Q: What does HSE06 ΔSCF on r²SCAN+rVV10 geometries give for an O atom (in C6H15O6Si; bonded to C and O) of the adsorbed product of the step O-Si(OEt)3* + O3 → O-Si(OEt)2(OCHMe-OOOH)* (earlier: Si(OEt)4 binds at O-H and loses OEt as EtOH) on α-cristobalite SiO2(101) with 4.9 single silanols per nm² (coverage 0.61 per nm²) (remark: its lab check passed, but had no case like this; the product may have lower forms)?
A: The core-level O 1s binding energy (from the vacuum level of the adsorbate-free surface, calibrated to one measured line) is 539.65 eV and the core-level O 1s binding-energy shift (relative to the substrate's own line) is 1.70 eV.

Q: What does RPBE ΔSCF on r²SCAN+rVV10 geometries give for a surface O atom (bonded to Ru, and to Si of the adsorbate; 0.8 Å above the adsorbate-free surface's top heavy atom) beside reacted SiH2(NHtBu)2 (split into C8H20N2Si (on O and Ru) and 2 × H (on Ru)) on Ru(0001), with a quarter layer of O in hcp hollows (2×2) (coverage 0.57 per nm²) (remark: its lab check passed, but had no case like this; other products may be lower)?
A: The core-level O 1s binding energy (from the Fermi level, calibrated to one measured line) is 529.30 eV.

Task: estimate the HSE06 ΔSCF on r²SCAN+rVV10 geometries result for an O atom (bonded to 2 H, and to Zr of the surface; donating an H bond to O) of intact adsorbed H2O on (-111)-oriented monoclinic ZrO2 after surface hydroxylation (4.5 × 10¹⁴ OH/cm² in bridging sites) (surface coverage 0.75 nm⁻²) (remark: its lab check passed, but had no case like this; a bond of the surface opens).
Answer: core-level O 1s binding energy (from the vacuum level of the adsorbate-free surface, calibrated to one measured line) 537.60 eV and core-level O 1s binding-energy shift (relative to the substrate's own line) 2.97 eV

Task: estimate the HSE06 ΔSCF on r²SCAN+rVV10 geometries result for a surface O atom (bonded to 2 Al, and to Ga of the adsorbate; 0.2 Å below the adsorbate-free surface's top heavy atom) beside reacted GaMe3 (split into C2H6Ga (on O) and CH3 (on Al)) on bare amorphous Al2O3 (coverage 0.90 per nm²) (remark: its lab check passed, but had no case like this; one small patch, and a learned potential made the glass; other products may be lower).
Answer: core-level O 1s binding energy (from the vacuum level of the adsorbate-free surface, calibrated to one measured line) 536.19 eV and core-level O 1s binding-energy shift (relative to the substrate's own line) -0.64 eV

Task: estimate the PBEsol ΔSCF on r²SCAN+rVV10 geometries result for an O atom (in C2H7O3Sn; bonded to C and Sn, and to In of the surface) of the adsorbed product of the step O-Sn(OMe)3* + H2O → O-Sn(OH)(OMe)2* + MeOH (earlier: Sn(OMe)4 monomer binds at O-H and loses OMe as MeOH) on amorphous InGaZnO4 with 6.9 OH per nm² (coverage 0.86 per nm²) (remark: its lab check passed, but had no case like this; one small patch, and a learned potential made the glass; the surface is metastable, as it has a lower form; the product may have lower forms).
Answer: core-level O 1s binding energy (from the vacuum level of the adsorbate-free surface, calibrated to one measured line) 536.58 eV and core-level O 1s binding-energy shift (relative to the substrate's own line) 1.94 eV

Q: What does PBEsol ΔSCF on r²SCAN+rVV10 geometries give for a surface O atom (bonded to H and Ti, and to Hf of the adsorbate; 0.3 Å above the adsorbate-free surface's top heavy atom) beside intact adsorbed HfF4 on hydroxylated anatase TiO2(001), with 4.7 terminal OH per nm² (coverage 0.78 per nm²) (remark: its lab check passed, but had no case like this; the real surface's full reconstruction is left out)?
A: The core-level O 1s binding energy (from the vacuum level of the adsorbate-free surface, calibrated to one measured line) is 537.27 eV and the core-level O 1s binding-energy shift (relative to the substrate's own line) is 1.58 eV.

Task: estimate the HSE06 ΔSCF on r²SCAN+rVV10 geometries result for a surface O atom (bonded to Hf, and to Zr of the adsorbate; level with the adsorbate-free surface's top heavy atom) beside the adsorbed product of the step O-H* + ZrCl4 → O-ZrCl3* + HCl on amorphous HfO2 surface with OH at an areal density of 6.7 nm⁻² (surface coverage 0.84 nm⁻²) (remark: its lab check passed, but had no case like this; one small patch, and a learned potential made the glass; the product may have lower forms).
Answer: core-level O 1s binding energy (from the vacuum level of the adsorbate-free surface, calibrated to one measured line) 534.72 eV and core-level O 1s binding-energy shift (relative to the substrate's own line) 0.37 eV

Q: What does r²SCAN ΔSCF on r²SCAN+rVV10 geometries give for a surface O atom (bonded to 3 Ti; accepting an H bond from N; 0.1 Å below the adsorbate-free surface's top heavy atom; one of 3 alike) beside reacted Hf(NMe2)4 (turned into C8H27HfN4 (with H3 from the slab, on O)) on TiN(111) with a complete O monolayer at the would-be N positions and 1/3 ML of H bound to O (surface coverage 0.62 nm⁻²) (remark: its lab check passed, but had no case like this; an idealized termination; other products may be lower; the hole is probably overscreened in this small cell)?
A: The core-level O 1s binding energy (from the Fermi level, calibrated to one measured line) is 530.55 eV.